Simulation summary

Formula; System; Method; Remark; Result
gas-phase dissociative ionization e⁻ + VEt3(OH) → VEt3⁺ (rearranged) + OH + 2 e⁻; -; r2SCAN-D4//ωB97X-D3(BJ); not checked against measurements; thermodynamic energy threshold E_thr at 0 K 10.50 eV
diamond-cubic germanium; point defect Cd_{Ge}, most stable configuration of each charge state; DD-r2SCAN; -; "charge-state -2 relaxation volume, Fermi level pinned to the valence band edge 12.5 Å3; relaxation volume ΔV_rel of the -2 charge state, Fermi energy at the conduction band edge -2.9 Å3; gradient of formation energy against tensile biaxial strain, (001) plane, charge -2, p-type limit (EF at VBM) -75 meV/%; formation energy change per unit tensile strain under [110] uniaxial stress, q = -2, EF at the valence band maximum -37 meV/%"
underdense amorphous InGaZnO4 of density 5.24 g/cm³; "O atom (neighbours Ga at 1.83 Å (which has 3 O), Ga at 1.86 Å (5 O), Zn at 1.99 Å (5 O); 2.77 Å from the defect) at an O vacancy with one H 2.5 Å away (charge 0; as H on metal; the missing O was bonded to 1 Ga and 2 Zn; the metals nearest to the vacant site are Ga at 1.7 Å, Zn at 1.8 Å, Zn at 2.2 Å, Ga at 3.5 Å and Zn at 3.6 Å)"; LAK on r2SCAN geometries; "a learned potential made the glass; this form is never the stable one in HSE06"; "s-like net spin within the atom's PAW radius 0.005 electrons; p-projected spin density integrated over the atomic PAW sphere 0.065 electrons"
clean (010) face of orthorhombic NiSi (Pnma, shortest axis b); intact adsorbed dicobalt hexacarbonyl tert-butylacetylene, 0.44 nm⁻² coverage; r2SCAN on r2SCAN+rVV10 geometries; "the thin slab distorts; the surface is metastable, as it has a lower form; partly dissociated, with a bond stretched by over 18%; a bond of the surface opens"; work function with the adsorbate present 5.03 eV
amorphous InGaZnO_x (In/Ga/Zn molar ratio 1/1/4); "O atom (bonded to 1 Ga and 2 Zn; 3.04 Å from the defect) at an O vacancy (charge +2; the missing O was bonded to 1 In and 2 Zn; nearest metals Zn at 1.9 Å, Zn at 2.2 Å, Zn at 2.6 Å, In at 3.0 Å and In at 3.4 Å)"; DFT (r2SCAN); "such values missed their lab check; a learned potential made the glass"; "electric quadrupole coupling constant C_Q of the O-17 nucleus 4.62 MHz; asymmetry parameter η of the electric field gradient tensor 0.30"
the reaction SiCl3CH3* → CH3* + SiCl3* on Co(0001); -; optB88-vdW//rev-vdW-DF2; "the same calculation in rev-vdW-DF2 missed its lab check; the path may rise further; only an estimate, as no saddle converged; further bonds break past the saddle"; "forward activation barrier from the adsorbed reactant 1.23 eV; Ea,app (from the gas-phase reactant) 0.65 eV"
amorphous HfO2 with 6.7 OH per nm², then modified (OH replaced by Cl: 3.3 per nm²); recoil ejection of Hf from the surface, kick along the outward normal to the Hf atom, which has 5 Hf-O and 2 Hf-Cl bonds to the surface and lies 3.39 Å below the highest atom, 1.19 nm² cell at 0 K; r2SCAN molecular dynamics; "not checked against measurements; may be off, as the trajectory didn't conserve energy well; a learned potential made the glass"; outward translational energy of desorbed HfCl2(OH)2 (estimated, 15.57 eV recoil) 1.06 eV
O vacancy in the interfacial region of orthorhombic HfO2(100) on amorphous Al2O3; 5.1 Å into the amorphous Al2O3 from interface 2, at a site bonded to 3 Al, Fermi level at the VBM of orthorhombic HfO2, against O2 molecules; HISS; "one site in one model; a lower structure may be missing; not checked against measurements"; formation energy, charge state +2 -1.20 eV
amorphous In-Zn-O with In:Zn = 5:1; "hydroxyl's H at interstitial H (charge -1; with two electrons trapped on metals)"; HSE06 on r2SCAN geometries; "such values missed their lab check, which had only other elements; a learned potential made the glass; most sites may ionize in a larger cell; some sites aren't minima in HSE06; most sites include a lasting rearrangement of the glass; most sites are probably less stable than at charge +1"; "mean magnitude of the ²H quadrupolar coupling constant C_Q over 29 sites 0.215 MHz; smallest absolute ²H quadrupole coupling constant C_Q among 29 sites 0.103 MHz; ²H C_Q magnitude (max. of 29 sites) 0.285 MHz; SD (1σ) of abs(C_Q) for ²H over 29 sites 0.053 MHz; unsigned quadrupolar coupling C_Q of the ²H nucleus, average of the 7 sites where its oxygen atom has bonds to 2 In and 1 Zn 0.203 MHz; mean ²H abs(C_Q), 12 sites whose O is bonded to 3 In 0.228 MHz"
amorphous In-Ga oxide (In:Ga = 3:1); defect-free; HSE06 on r2SCAN geometries; "such values missed their lab check; a learned potential made the glass"; "average magnitude of the ⁷¹Ga quadrupole coupling constant C_Q, maximum of 8 quenched samples 18.9 MHz; 1σ spread of the average magnitude of the ⁷¹Ga nuclear quadrupole coupling constant (C_Q) over 8 quenched structures 1.4 MHz"
monolayer 1T-SnSe2 (free-standing) containing CH_Se; -; dielectric-dependent range-separated hybrid r2SCAN; -; "maximum stable charge state 1 e; most negative stable charge state -1 e"
gas-phase dissociative ionization e⁻ + P(NEt2)2(OH) → P(NEt2)2⁺ + OH + 2 e⁻; -; ωB97M-V//ωB97X-D3(BJ); not checked against measurements; thermodynamic energy threshold E_thr at 0 K 9.38 eV